At the TASK on r2SCAN+rVV10 geometries level, a polar Pca2_1 Hf₀.₅Zr₀.₅O₂(001) slab between the (110) faces of two tungsten electrodes shorted together (8 cation planes thick, ordered alloy, bcc W strained to fit the film, abrupt single-domain model, polarization counted from cubic fluorite, with Mo in place of all the outermost cations and 1 O added for each outermost cation at its top interface, polarized away from the top interface) (remark: the same calculation in HSE06 missed its lab check; sensitive to spin) shows an electron Schottky barrier height with polarization pointing away from the interface of 2.64 eV, an electron barrier Φ_e at the interface with positive bound polarization charge of 2.41 eV, a p-type Schottky barrier with polarisation pointing away from the interface of 2.73 eV and a depth of the valence-band maximum below the electrode Fermi level (P toward the interface) of 2.96 eV.